Computed values

[r²SCAN+rVV10] Ti_5/ML-WSe₂ (ML = monolayer) (remark: this method missed its lab check; reactions weren't searched for, so a lower one may exist): energy of a surface-bond-breaking form relative to the ground-state intact form = -2.66 eV
[r²SCAN+rVV10] a 2-atom Pt cluster on bare wurtzite ZnO(10-10) (remark: this method missed its lab check; reactions weren't searched for, so a lower one may exist): energy of a surface-bond-breaking form relative to the ground-state intact form = 0.02 eV
[r²SCAN+rVV10] 2-atom Ni cluster on TiN(111) terminated by a complete NH layer at the positions of the next N layer (remark: an idealized termination; this method missed its lab check; reactions weren't searched for, so a lower one may exist): energy of a surface-bond-breaking form relative to the ground-state intact form = -1.44 eV
[r²SCAN+rVV10] cluster of 5 Mo atoms on α-cristobalite SiO₂(101) with 4.9 surface F per nm² (remark: this method missed its lab check; reactions weren't searched for, so a lower one may exist): energy of a surface-bond-breaking form relative to the ground-state intact form = -0.79 eV
[r²SCAN+rVV10] Cu_5 supported on the 0.25 ML (2×2) phase of hcp-bound O on Ru(0001) (remark: the slab's magnetism may be an artefact; this method missed its lab check; reactions weren't searched for, so a lower one may exist): energy of a surface-bond-breaking form relative to the ground-state intact form = -0.22 eV
[PBEsol] supported Ni_4 cluster on θ-TaN(0001) terminated by a complete NH layer at the next N positions (remark: an idealized termination; the same calculation in r2SCAN+rVV10 missed its lab check; reactions weren't searched for, so a lower one may exist): energy of a surface-bond-breaking form relative to the ground-state intact form = -0.38 eV
[r²SCAN+rVV10] a 4-atom Ta cluster on monolayer MoS2 (remark: this method missed its lab check; reactions weren't searched for, so a lower one may exist): energy of a surface-bond-breaking form relative to the ground-state intact form = -4.96 eV
[r²SCAN+rVV10] supported Co_2 cluster on 1L HfS₂ (1T polytype) (remark: this method missed its lab check; reactions weren't searched for, so a lower one may exist): energy of a surface-bond-breaking form relative to the ground-state intact form = -0.34 eV
[r²SCAN+rVV10] supported Al_4 cluster on 1L PtSe₂ (1T polytype) (remark: this method missed its lab check; reactions weren't searched for, so a lower one may exist): energy of a surface-bond-breaking form relative to the ground-state intact form = -3.51 eV
[PBEsol] a 3-atom Ni cluster on bare tetragonal W2N(001), of the β-Mo2N type (remark: the surface is metastable, as it has a lower form; the same calculation in r2SCAN+rVV10 missed its lab check; reactions weren't searched for, so a lower one may exist): energy of a surface-bond-breaking form relative to the ground-state intact form = -1.41 eV
[r²SCAN+rVV10] 3-atom Mo cluster on bare C54-TiSi2(001) (remark: the thin slab distorts; the surface is metastable, as it has a lower form; this method missed its lab check; reactions weren't searched for, so a lower one may exist): energy of a surface-bond-breaking form relative to the ground-state intact form = -2.38 eV
[PBEsol] a 6-atom Mo cluster on Ti(0001) (remark: the slab's magnetism may be an artefact; the same calculation in r2SCAN+rVV10 missed its lab check; reactions weren't searched for, so a lower one may exist): energy of a surface-bond-breaking form relative to the ground-state intact form = -0.32 eV
[r²SCAN+rVV10] 4-atom W nucleus on an Al(111) substrate (remark: this method missed its lab check; reactions weren't searched for, so a lower one may exist): energy of a surface-bond-breaking form relative to the ground-state intact form = -4.39 eV
[r²SCAN+rVV10] Ir_4/ML-MoTe₂ (ML = monolayer) (remark: this method missed its lab check; reactions weren't searched for, so a lower one may exist): energy of a surface-bond-breaking form relative to the ground-state intact form = -2.70 eV
[r²SCAN+rVV10] Co_3/ML-WS₂ (ML = monolayer) (remark: this method missed its lab check; reactions weren't searched for, so a lower one may exist): energy of a surface-bond-breaking form relative to the ground-state intact form = -1.95 eV
[r²SCAN+rVV10] Ni_3/ML-MoSe₂ (ML = monolayer) (remark: this method missed its lab check; reactions weren't searched for, so a lower one may exist): energy of a surface-bond-breaking form relative to the ground-state intact form = -1.47 eV
[r²SCAN+rVV10] 6-atom Co cluster on CH₃-terminated Si(111), with one CH₃ per top-layer Si atom (remark: this method missed its lab check; reactions weren't searched for, so a lower one may exist): energy of a surface-bond-breaking form relative to the ground-state intact form = -5.28 eV
[r²SCAN+rVV10] a 4-atom Ta cluster on hydroxylated α-Al2O3(0001), with 15.3 bridging OH per nm² (remark: this method missed its lab check; reactions weren't searched for, so a lower one may exist): energy of a surface-bond-breaking form relative to the ground-state intact form = -2.15 eV
[r²SCAN+rVV10] 4-atom Ti cluster on the bare GaN(101̄0) surface (remark: this method missed its lab check; reactions weren't searched for, so a lower one may exist): energy of a surface-bond-breaking form relative to the ground-state intact form = -3.68 eV
[r²SCAN+rVV10] a 3-atom Cu cluster on monolayer 1T-SnS2 (remark: this method missed its lab check; reactions weren't searched for, so a lower one may exist): energy of a surface-bond-breaking form relative to the ground-state intact form = -2.16 eV
[r²SCAN+rVV10] 5-atom Al cluster on the bare InP(110) surface (remark: this method missed its lab check; reactions weren't searched for, so a lower one may exist): energy of a surface-bond-breaking form relative to the ground-state intact form = -0.14 eV
[PBEsol] W_5 adsorbed on pristine β-Mo₂N(001) (remark: the same calculation in r2SCAN+rVV10 missed its lab check; reactions weren't searched for, so a lower one may exist): energy of a surface-bond-breaking form relative to the ground-state intact form = -0.60 eV
[r²SCAN+rVV10] 5-atom W nucleus on a Cu(100) substrate (remark: this method missed its lab check; reactions weren't searched for, so a lower one may exist): energy of a surface-bond-breaking form relative to the ground-state intact form = -0.57 eV
[r²SCAN+rVV10] 2-atom Ir nanocluster on β-Si₃N₄(101̄0) whose surface holds 4.5 NH₂ and 4.5 NH per nm² (remark: this method missed its lab check; reactions weren't searched for, so a lower one may exist): energy of a surface-bond-breaking form relative to the ground-state intact form = -1.01 eV
[r²SCAN+rVV10] 5-atom Ir nucleus on an Ag(111) substrate (remark: this method missed its lab check; reactions weren't searched for, so a lower one may exist): energy of a surface-bond-breaking form relative to the ground-state intact form = -0.96 eV
[r²SCAN+rVV10] a 6-atom Au cluster on bare monoclinic HfO2(-111) (remark: this method missed its lab check; reactions weren't searched for, so a lower one may exist): energy of a surface-bond-breaking form relative to the ground-state intact form = -0.09 eV